## TlGaSeTe [P-6m2]
r²SCAN+D3(BJ) results
formation energy: -0.30 eV per atom

## CsIH$_6$ [R$\bar{3}$m, No. 166]
r²SCAN results
hole mass (harmonic mean over directions): 0.524 m_e
median energy of the optical transitions: 4.087 eV

## Pb3Te2Br2 [C2/m], +0.75% biaxial strain in the (001) plane
GGA-PBEsol results
median energy of the optical transitions: 2.842 eV
energy relative to the unstrained cell: 0.552 meV/atom
mean in-plane stress, positive in tension: 0.380 GPa

## Hf2VSe4Te2 [C2/m]
rev-vdW-DF2 results
magnetic moment: 0.16 μB per atom

## pyrite-type SiN$_2$, (001) biaxial strain, ε = -2.4%
HSE06 results
volume: 6.9 Å³ per atom

## half-Heusler RhThSb
TASK results
electron effective mass: 0.38 electron masses

## In7Bi2 [P-31m]
r²SCAN results
volume: 27.9 Å³ per atom

## Cu3Mg [Pm-3m], on the lattice of Cu3Ag
SevenNet-0 (machine-learned potential) results
bulk modulus: 93 GPa

## MoTiV$_2$S$_8$ [Pmm2, No. 25]
rVV10 results
lowest optical phonon at the zone centre (negative if imaginary): 26.11 cm⁻¹

## MnFe3Ni3 [R3m]
r²SCAN results
remark: doubtful
volume: 11.7 Å³ per atom

## Ni$_7$Fe$_2$ [P$\bar{6}$2m, No. 189], (10$\bar{1}$0) biaxial strain, ε = -1.2%
r²SCAN results
lattice constant c: 2.417 Å
density: 9.011 g/cm³
mean distance to the nearest neighbour: 2.371 Å
shortest distance from Fe to its first shell of neighbours: 2.338 Å
longest distance from Fe to its first shell of neighbours: 2.506 Å
strain normal to the (10-10) plane: 0.952 %

## Cu$_7$Pt$_3$ [Cm, No. 8]
LDA results
density of states within about 0.2 eV of the Fermi level: 0.435 states/eV per atom

## Cu$_2$NbTi$_3$ [P4/mmm, No. 123]
GGA-PBEsol results
lattice constant a: 3.158 Å
lattice constant c: 8.975 Å
density: 6.745 g/cm³
mean distance to the nearest neighbour: 2.674 Å
shortest distance from Ti to its first shell of neighbours: 2.637 Å
longest distance from Ti to its first shell of neighbours: 3.158 Å

## AlNF [C2/m, No. 12]
rVV10 results
hole mass (harmonic mean over directions): 0.504 m_e

## bismuth telluride [P$\bar{3}$m1, No. 164], (0001) biaxial strain, ε = -2%
HSE06+D3 results
electron effective mass: 0.13 electron masses
measured: unstrained Bi2Te3 (tetradymite, R-3m): electron mass = 0.58 m_e (density-of-states)

## Y2Co2In [P4/mbm]
r²SCAN results
remark: doubtful: it includes the strain energy of another functional's geometry
formation energy: -0.24 eV per atom

## 1T-Nb$_2$CS$_2$, shear strain of +0.75% between the [1$\bar{1}$00] and [0001] directions
mBEEF results
calculated band gap: 0.00 eV
measured: unstrained Nb2CS2 (MXene): band gap = 0 eV (a metal, no gap)

## Pd7Cu [I4/mmm]
LDA (VWN) results
calculated band gap: 0.00 eV

## Pd3O8 [R-3]
MACE-MPA-0 (machine-learned potential) results
remark: without LO-TO splitting
highest zone-center phonon: 780 cm⁻¹

## NiCo$_3$Ti$_2$SiGe$_3$ [P1, No. 1], -2% axial strain in the [100] direction
GGA-PBEsol results
density of states within about 0.2 eV of the Fermi level: 0.739 states/eV per atom
energy relative to the unstrained cell: 3.814 meV/atom
uniaxial stress, positive in tension: -4.938 GPa

## Cu$_2$Fe$_5$Cr [I4/mmm, No. 139]
MACE-MPA-0 (machine-learned potential) results
elastic constant C11: 140.8 GPa
elastic constant C12: 161.2 GPa
elastic constant C13: 100.3 GPa
elastic constant C33: 166.4 GPa
elastic constant C44: 97.17 GPa

## ZnSn$_4$SeTe$_4$ [R3m, No. 160], with the lattice vectors of Pb$_4$ZnSeTe$_4$
GGA-PBEsol results
mean distance to the nearest neighbour: 2.944 Å
mean distance from the Sn site to its 6 nearest neighbours: 3.175 Å

## PdSBr [C2/m], +1.5% biaxial strain in the (001) plane
HSE06 results
calculated band gap: 1.41 eV

## Hf$_2$S$_3$Te [P3m1, No. 156]
LDA results
volume: 22.4 Å³ per atom

## Y3As2Bi [P-3m1], P-3m1 order with 17% unlike pairs
MACE-MPA-0 (machine-learned potential) results
energy relative to the P-3m1 order with 33% unlike pairs: -0.484 meV/atom

## Mn$_2$Zr$_2$CSn$_2$ [I4/mmm, No. 139]
LDA results
density of states within about 0.2 eV of the Fermi level: 0.768 states/eV per atom
spin polarisation near the Fermi level: -12.76 %
largest spin moment on one atom: 0.920 μB

## BaCsP [P4/nmm, No. 129]
mBEEF results
formation energy: -0.85 eV per atom

## PbMg$_2$Cl$_6$ [P$\bar{3}$1m, No. 162]
HSE06 results
volume: 25.4 Å³ per atom

## In$_6$NPAs$_4$ [Pm, No. 6]
HSE03 results
calculated band gap: 0.00 eV

## TlRhNbLi [F$\bar{4}$3m, No. 216]
r²SCAN results
hole mass (harmonic mean over directions): 0.327 m_e
shear modulus (Hill average): 55.54 GPa
Young's modulus (Hill average): 147.9 GPa
elastic constant C11: 194.3 GPa
elastic constant C12: 122.9 GPa

## Zn$_2$Cd$_5$Se$_3$Te$_4$ [Imm2, No. 44]
PET-MAD-S 1.6 (machine-learned potential) results
formation energy: -0.45 eV per atom

## MgLi2SiS4 [I-42m]
PET-MAD-S 1.6 (machine-learned potential) results
shear modulus (Hill average): 20.25 GPa
Young's modulus (Hill average): 52.99 GPa
elastic constant C11: 68.85 GPa
elastic constant C12: 45.07 GPa
elastic constant C13: 34.01 GPa
elastic constant C33: 56.59 GPa